{"formula": "(1 0 0)-oriented orthorhombic IrRu3 surface", "sg": "#44", "case": "5.4 Å film", "xc": "DFT (LDA)", "work function [eV]": 4.63}
{"formula": "(1 1 0)-oriented tetragonal LaMg4Ca3 surface", "sg": "#123", "case": "11.1 Å film", "xc": "DFT-r2SCAN", "density of states within about 0.2 eV of the Fermi level [states/eV per atom]": 0.995}
{"formula": "RbNa5As2", "sg": "Immm", "case": "(010) surface, 4.5 Å film", "xc": "DFT-HSE06", "electron affinity [eV]": 2.04}
{"formula": "(0001)-oriented ilmenite-type sodium manganese trichloride surface", "case": "12.3 Å film", "xc": "r2SCAN+rVV10", "ionization potential [eV]": 7.08}
{"formula": "stannite-type ZnCu2SiTe4", "case": "Hg_{Zn} defect, 1 in 4", "xc": "PET-OMAD-S (machine-learned potential)", "substitution energy [eV]": 0.51}
{"formula": "monoclinic CuPdLaCa", "sg": "#6", "xc": "DFT-HSE06", "volume [Å³ per atom]": 25.2}
{"formula": "monoclinic Rh2Cs2SeS3", "sg": "#8", "xc": "RPA@r2SCAN", "energy of formation [eV per atom]": -0.89}
{"formula": "GaAl3N2SbAs", "sg": "Cm", "xc": "AM05", "density of states within about 0.4 eV of the Fermi level [states/eV per atom]": 0.264}
{"formula": "monoclinic Sb4SeTe5", "sg": "#10", "xc": "HLE16", "calculated band gap [eV]": 0.52}
{"formula": "rhombohedral TiIn3Sc3Se8", "sg": "#166", "case": "P_{Se} defect (next to 2 Sc and 1 Ti), 12.5% P", "xc": "DFT-r2SCAN", "calculated gap between filled and empty levels [eV]": 0.000}
{"formula": "tetragonal Rh4Cr3Mo", "sg": "#139", "xc": "DFT-r2SCAN", "remark": "not the ground state; doubtful", "net moment [μB per atom]": 0.77}
{"formula": "AcCdAsO", "sg": "P4/nmm", "xc": "DFT-HSE06", "calculated band gap [eV]": 1.66}
{"formula": "Hf6CoPd2", "sg": "Amm2", "case": "(010) surface, 6.9 Å film", "xc": "HSEsol", "work function [eV]": 4.08}
{"formula": "Pd8Zn2Se", "sg": "P4/mmm", "case": "Br substituting for Se, 1 in 4", "xc": "DFT (LDA)", "density of states within about 0.4 eV of the Fermi level [states/eV per atom]": 0.692}
{"formula": "SrNiGe3", "sg": "I4mm", "case": "neutral Sr vacancy, 25-atom cell, from the pure elements", "xc": "DFT-HSE06", "remark": "doubtful: it includes the strain energy of another functional's geometry", "defect formation energy [eV]": 3.18}
{"formula": "(10-10)-oriented trigonal Mo2VCsO8 surface", "sg": "#164", "case": "9.8 Å film", "xc": "HISS", "calculated band gap [eV]": 3.64}
{"formula": "cubic ZnFe4W", "sg": "#216", "case": "V_{Fe}^{0} defect, 24-atom cell", "xc": "DFT-PBEsol", "density of states within about 0.4 eV of the Fermi level [states/eV per atom]": 0.958, "spin polarisation near the Fermi level [%]": -7.11, "net spin moment of the cell [μB]": 19.24, "largest spin moment on one atom [μB]": 1.508}
{"formula": "Mo3W", "sg": "Fm-3m", "xc": "SevenNet-0 (machine-learned potential)", "energy of mixing from Mo and W in the Im-3m structure [meV/atom]": -16.52}
{"formula": "MgHgTe2", "sg": "I-42d", "case": "(110) surface, 6.8 Å film", "xc": "DFT (LDA)", "electron affinity [eV]": 3.97}
{"formula": "tetragonal CdCN2 (cadmium cyanamide)", "sg": "#122", "case": "(1 1 0)-oriented surface, 13.8 Å film", "xc": "DFT-PBEsol", "ionization potential [eV]": 5.98}
{"formula": "monoclinic Al4Ga4As7Sb", "sg": "#8", "case": "In_{Al} defect (site 4 of 4), 1 in 8", "xc": "r2SCAN+rVV10", "substitution energy [eV]": 0.59}
{"formula": "tetragonal Pt5ZrAs", "sg": "#123", "case": "Pt_{Zr}^{0} defect, 28-atom cell, from the pure elements", "xc": "DFT-PBEsol", "defect formation energy [eV]": 4.11}
{"formula": "Zr4RhGe", "sg": "I422", "case": "(100) surface, 6.5 Å film", "xc": "r2SCAN+SOC", "remark": "doubtful: it includes the strain energy of another functional's geometry", "surface energy [J/m²]": 2.04}
{"formula": "tetragonal MgC2 (magnesium acetylide)", "sg": "#136", "xc": "DFT-HSE06", "volume [Å³ per atom]": 12.7}